Computed values

| Formula | Space group | Case | Functional | Remark | Result |
|---|---|---|---|---|---|
| hydroxylated monoclinic HfO2(-111), with 2.3 terminal OH and 2.3 bridging OH per nm² | - | reaction O-H* + VOCl3 → O-VOCl2* + HCl (first ligand exchange), 1.31 nm² cell | ωB97M-V//r2SCAN+rVV10 | r2SCAN+rVV10 missed its lab check on barriers; a lower path may exist; the products lie above the transition state; the saddle covers only part of the step; the saddle may be that of another motion | ΔE‡ (from the start of the path) 0.12 eV; ΔE_TS with reactants at infinite separation as reference -1.23 eV |
| pre-reactive complex for gas-phase ligand exchange between BBr3 and Al(C2H5)3 to form BBr2CH2CH3 and Al(C2H5)2Br | - | multiplicity = 1 | ωB97M-V//ωB97X-D3(BJ) | not checked against measurements | ΔH(298 K) relative to separated reactants -29.6 kJ/mol |
| w-aluminum nitride | - | Hg_Al, charge state +1, S = 1, approximately Cs symmetry | r2SCAN on HSE06 geometries | - | N↑ − N↓ summed over all Al atoms 0.02 electrons; N↑ − N↓ summed over all Hg atoms 0.18 electrons; N↑ − N↓ summed over all N atoms 1.80 electrons |
| As vacancy near the heterointerface of In0.5Al0.5As grown pseudomorphically on In0.5Ga0.5As(001) | - | 2.2 Å from interface 1 on the In0.5Al0.5As side, at a site with 2 Al and 2 In nearest neighbours | HISS | one site in one model; one charge is only metastable; the defect moves or rebonds away from this site; includes a wider rearrangement of the stack; not converged with the cell's size; the same calculation in HSE06 missed its lab check | E(-2/-3) − E_V, with E_V of In0.5Ga0.5As 1.27 eV |
| reaction W((CH3)3CN)2(N(CH3)2)2(g) + 2 (CH3)2NNH2(g) → W(s) + 4 HN(CH3)2(g) + 3 CH3NCH2(g) + CH3CN(g) | - | - | optB88-vdW//rev-vdW-DF2 | this method missed its lab check, putting depositions too far uphill | ΔE_rxn (electronic) 3.53 eV; Gibbs free energy of reaction at 200 °C and 1 bar partial pressure of each gas -0.83 eV; Gibbs free energy of reaction at 300 °C and 1 bar partial pressure of each gas -1.65 eV; Gibbs free energy of reaction at 400 °C and 1 bar partial pressure of each gas -2.47 eV |
| alpha-cristobalite SiO2 (101) surface carrying 4.9 × 10¹⁴ single silanols/cm² | - | band of the skeletal bend at CH bonded to two C and Hf (mixed with the bend of CH bonded to two C and Hf; skeletal bend at Hf bonded to 10 C, Cl and O; the higher in wavenumber of 2 such; 4 modes per cell) at the reacting site before the step O-Hf(C5H5)2Cl* + H2O → O-Hf(C5H5)2(OH)* + HCl (earlier: HfCp2Cl2 binds at O-H and loses Cl as HCl), lateral cell size 1.6 nm² | PBEsol | not checked against measurements; rough, from few k-points | infrared intensity per cell, sum of the two in-plane polarizations 17 km/mol |
| pentatitanium trisilicide (Ti5Si3) | P63/mcm | V_Si–B complex, B in 9-fold Ti coordination | r²SCAN | rough, from a coarse k-mesh | trace of the relaxation volume tensor -7.2 Å3 |
| alpha-aluminum oxide | R-3c | Ca_Al-Ge_Al associate, global-minimum configuration found for each charge state | DD-r2SCAN | not checked against measurements | trap level E_t − E_v (2+/+) 1.30 eV; pressure coefficient of the (+2/+1) charge transition level with respect to the valence band edge -10 meV/GPa; pressure derivative of the (+2/+1) level depth below the conduction-band minimum 61 meV/GPa |
| rhodium metal (Rh) | Fm-3m | kink in the [011]-directed step bounding the (100) terrace, averaged over rhodium atoms having 8 neighbors within a 3.20 Å radius, from high-index (29 -5 3) without reconstruction, 10.7 Å between kinks, terraces of width 9.7 Å | PBEsol | - | displacement u_⊥ from the bulk lattice site (normal to the vicinal plane, positive outwards) -0.08 Å; average change from bulk in the lengths of bonds to neighboring atoms -1.3 %; occupied d-band center relative to the Fermi level -2.43 eV |
| H-terminated Si(100)-(2×1) with one H per dimer atom | - | reaction Si-H* + Y(MeCp)3 → Si-Y(MeCp)2* + MeCpH (ligand exchange on a hydrogen-ended surface), periodic cell with a 1.18 nm² cross section | HSE06-D3(BJ)//r2SCAN+rVV10 | its k-points omit Γ, so the gap may be too wide | E_LUMO − E_vac of the slab after reaction, with any gaseous byproduct removed -2.46 eV |
| reaction Hf(CH3O)(MeCp)2(NH)* → Hf(MeCp)2(NH)* + CH3O* on Hf/N-terminated HfN(100) | - | - | rev-vdW-DF2 | the barrier may be too low, as DFT didn't follow the whole path | transition-state Hf–O bond length for the bond being broken 3.19 Å; rigid-slab imaginary frequency at the first-order saddle point, given as a positive number 44 cm⁻¹; transition-state net Bader charge of the adsorbate -1.28 e; ΔZPE‡ (forward) 0.01 eV |
| tantalum metal (Ta) | P42/mnm | He_i, at 1 bar He, assuming no compound formation | r2SCAN+rVV10 on rescaled r2SCAN geometries | not checked against measurements | log₁₀ c_eq (dissolved He atoms per host atom, T = 100 °C) -49.4; log₁₀ c_eq (dissolved He atoms per host atom, T = 400 °C) -30.2; log₁₀ c_eq (dissolved He atoms per host atom, T = 800 °C) -21.3 |
| amorphous ZrO2 MIM capacitor with Pt(111) electrodes | - | model's 5 O atoms bonded to three Zr and one Pt in the amorphous ZrO2 in a stack | PBEsol on r2SCAN geometries | atoms' shifts narrowly missed their lab check; one small model of the interface; the shift's zero is unsure by a few tenths of an eV | avg. initial-state O 1s BE shift vs. the mean BE in a-ZrO2, 3–5.5 Å from the metal 0.93 eV; min. initial-state O 1s BE shift vs. the mean BE in a-ZrO2, 3–5.5 Å from the metal 0.79 eV; maximum initial-state O 1s core-level shift relative to the mean line in amorphous ZrO2 3 to 5.5 Å from the metal 1.07 eV |
| Ti_Al substitutional defect at the Σ7 (321)[-111] symmetric tilt GB in RuAl (CsCl type) | - | on the most open Al site of the GB, 1 solute/1.00 nm² | r²SCAN | not checked against measurements | energy of the segregated solute minus that of the solute on a substitutional site in bulk RuAl 0.04 eV |
| amorphous In-Ga-Zn oxide (In:Ga:Zn = 4:2:3) | - | Zn atom (bonded to 5 O; 3.15 Å from the defect) at an O vacancy holding one H (charge -1; as H on metal; the missing O was bonded to 3 In and 1 Zn; nearest metals In at 2.0 Å, In at 2.0 Å, Zn at 2.3 Å, In at 2.7 Å and Zn at 3.2 Å) | r²SCAN | not checked against measurements; a learned potential made the glass; it may ionize in a larger cell; metals trap two of the electrons, and in HSE06 such forms are almost never as stable as charge +1; without the cell's charged background, about 0.2 eV higher per unit of positive charge; with the core hole its sign may differ | Zn 1s binding energy shift without final-state effects, relative to the Zn average in the defect-free film -0.31 eV; initial-state ΔBE(Zn 1s) vs. the same atom without the defect -0.02 eV |
| zirconium mononitride (ZrN) | Fm-3m | shear plane (110), shear direction [001], remaining stresses zero | r²SCAN | - | Zr-N bond length (most elongated bond of this type) under a shear strain of 0% 2.293 Å; Zr-N bond length (most elongated bond of this type) under a shear strain of 1.4% 2.293 Å; Zr-N bond length (most elongated bond of this type) under a shear strain of 3.5% 2.294 Å; Zr-N bond length (most elongated bond of this type) under a shear strain of 7% 2.296 Å; Zr-N bond length (most elongated bond of this type) under a shear strain of 10.5% 2.299 Å; Zr-N bond length (most elongated bond of this type) under a shear strain of 14% 2.304 Å |